Simulation summary

- AuCuSn2 (space group P-6m2, no. 187), (11-20) surface, 8.6-Å-thick slab: MACE-MPA-0 (machine-learned potential) surface energy per unit area 0.60 J/m2
- Sc2InN3 (space group P-3m1, no. 164), (10-10) surface, 8.4-Å-thick slab: PBE surface energy per unit area 2.60 J/m2